Simulation summary

compound; case; method; remark; result
bare Cu(111); "reaction C12H28NSi* + H2 → SiMe2(nOct)(NMe2) + H* at a full inhibitor layer of (dimethylamino)dimethyl(octyl)silane (bound by SiMe2(nOct)(NMe2) → SiC12H28N* + ½ H2; 1.3 per nm²), 1.48 nm² cell, gas at 10 Pa"; transition-state theory on r2SCAN+rVV10; "this method missed its lab check on layers' densities and losses; crowded by its periodic images"; "log10 of the net rate per site in s⁻¹, ignoring competing reactions (150 °C) -1.4; log10 of the net rate per site in s⁻¹, ignoring competing reactions (250 °C) -0.5; log10 of the net rate per site in s⁻¹, ignoring competing reactions (350 °C) 0.1; log10 of the net rate per site in s⁻¹, ignoring competing reactions (450 °C) 0.5"
amorphous SiO2 with 4.1 OH per nm²; "reaction Si(OH)(OtBu)3 → C12H27O4Si* + H* (by O-H scission, and then H2O leaves to the gas; Si(OH)(OtBu)3 = tris(tert-butoxy)(hydroxy)silane) at a full inhibitor layer of (dimethylamino)trimethylsilane (bound by SiMe3(NMe2) + H* → SiC3H9* + C2H7N; 2.8 per nm²), 1.45 nm² cell, gas at 10 Pa"; transition-state theory on rev-vdW-DF2//r2SCAN+rVV10; "not checked against measurements; a higher saddle may lie on the way; an unconfirmed saddle; one patch of a glass that a learned potential made; the slab has a lower form; with estimated vibrations"; "log10 of the net rate per site in s⁻¹, ignoring competing reactions (150 °C) -33.5; log10 of the net rate per site in s⁻¹, ignoring competing reactions (250 °C) -27.8; log10 of the net rate per site in s⁻¹, ignoring competing reactions (350 °C) -23.9"
amorphous HfO2 with 6.7 OH per 100 Å² of surface; "reaction O-H* + HfCl4 → O-HfCl3* + HCl at a full inhibitor layer of 1,2-ethanedithiol (bound by ethanedithiol + OH* → C2H5S2* + H2O; 3.3 per nm²), less one molecule per cell,, surface cell area 1.19 nm², p = 10 Pa"; transition-state theory on r2SCAN+rVV10; "not checked against measurements; an unconfirmed saddle; one patch of a glass that a learned potential made; with estimated vibrations"; "log10 of the net rate per site in s⁻¹, ignoring competing reactions (150 °C) 1.8; log10 of the net rate per site in s⁻¹, ignoring competing reactions (250 °C) 2.9; log10 of the net rate per site in s⁻¹, ignoring competing reactions (350 °C) 2.4"
bare TiN(100) surface; "reaction [C2H5S]* + Ru(EtCp)2 → EtCp* + [C2H5S]Ru(EtCp) (Ru(EtCp)2 = bis(ethylcyclopentadienyl)ruthenium) at a full inhibitor layer of diethyl sulfide (bound by Et2S → C2H5S* + C2H5*; 2.2 per nm²), surface cell area 1.78 nm², p = 10 Pa"; transition-state theory on optB88-vdW//r2SCAN+rVV10; "not checked against measurements; an unconfirmed saddle; the product can fall back, so it assumes a further step that takes 1 s; the separated products may be too high; with estimated vibrations"; "log10 of the net rate per site in s⁻¹, ignoring competing reactions (150 °C) -18.6; log10 of the net rate per site in s⁻¹, ignoring competing reactions (250 °C) -17.7; log10 of the net rate per site in s⁻¹, ignoring competing reactions (350 °C) -16.0"
clean tungsten (110) surface; "reaction HfCp2Cl2 → C10H9Cl2Hf* + H* (by C-H scission; HfCp2Cl2 = dichlorobis(cyclopentadienyl)hafnium) at a full inhibitor layer of aniline (bound by aniline → C6H6N* + ½ H2; 2.7 per nm²), less one molecule per cell,, surface cell area 1.48 nm², p = 10 Pa"; transition-state theory on r2SCAN+rVV10; "not checked against measurements; assumes that the H is carried off; with estimated vibrations"; "log10 of the net rate per site in s⁻¹, ignoring competing reactions (150 °C) 4.1; log10 of the net rate per site in s⁻¹, ignoring competing reactions (250 °C) 4.1; log10 of the net rate per site in s⁻¹, ignoring competing reactions (350 °C) 4.0"
clean ruthenium (10-10) surface; "reaction HfCl4 → HfCl3* + Cl* at a full inhibitor layer of (dimethylamino)trimethylsilane (bound by SiMe3(NMe2) → SiC5H14N* + ½ H2; 2.2 per nm²), surface cell area 0.92 nm², p = 10 Pa"; transition-state theory on optB88-vdW//r2SCAN+rVV10; "not checked against measurements; from a constrained structure, not a true saddle; its electronic state is in doubt; r2SCAN+rVV10's magnetism here may be an artefact; the rate leaves out the wait in a deeper state, so may be far too fast; the top may be a constrained point on the way into the layer; with estimated vibrations"; "log10 of the net rate per site in s⁻¹, ignoring competing reactions (150 °C) 3.9; log10 of the net rate per site in s⁻¹, ignoring competing reactions (250 °C) 3.2; log10 of the net rate per site in s⁻¹, ignoring competing reactions (350 °C) 1.3"